DFT results

- film of cubic MgO(100) on hexagonal Ti(10-10): r²SCAN+rVV10 (remark: this method missed its lab check) static permittivity of the film's bulk crystal along the normal 9.38, electronic permittivity of the film's bulk crystal along the normal 3.01
- P63/mmc Mg(10-10) on Ia-3 Dy2O3(110): r²SCAN+rVV10 shortest distance across 1.99 Å, interface dipole 2.34 eV
- HgI₂/GaSe van der Waals heterostructure: HSE06 with r²SCAN's spin-orbit shift theoretical lower sheet's gap 2.983 eV, theoretical upper sheet's gap 2.560 eV
- crystalline Ti₃ZrN₄ on top of a-HfSiO₄, interfacial oxygen 2 nm⁻²: DFT (r2SCAN) (remark: a learned potential made the glass; this method failed its lab check) effective work function 4.493 eV
- 6H SiC(0001)B on Fd-3m CoCr2O4(111): r²SCAN+rVV10 with HSE06 band edges valence offset (film less substrate) 1.00 eV, conduction offset (film less substrate) 0.07 eV
- film of orthorhombic SiSe₂(100) on orthorhombic CaNb₂O₄(010): r²SCAN+rVV10 work of separation 0.46 J/m², shortest distance across 3.02 Å, interface dipole 1.54 eV
- rhombohedral LaAlO₃(10-14) grown on orthorhombic RuSb₂(110): r²SCAN+rVV10 with HSE06 band edges valence offset (film less substrate) -3.07 eV, conduction offset (film less substrate) 1.65 eV
- K(110) on a MgF₂(100) substrate: r²SCAN+rVV10 with HSE06 band edges electron barrier 0.75 eV
- a-Ti₀.₉Zn₀.₁O₁.₃₈N₀.₃₅/GaN interface: r²SCAN with hybrid band edges (remark: a learned potential made the glass) hole barrier -0.054 eV
- a-Ta₀.₆Mg₀.₄O₁.₉/4H-SiC interface: r²SCAN with hybrid band edges (remark: a learned potential made the glass) hole barrier 2.575 eV
- Pnnm Ti2Se(010) on P-421c Pd4S(100): r²SCAN+rVV10 work of separation 3.47 J/m², shortest distance across 2.33 Å, contact potential -1.17 eV
- PtSn₄–AlN(0001) interface: r²SCAN with HSE06 band edges (remark: this method failed its lab check) electron barrier 3.14 eV, hole barrier 2.47 eV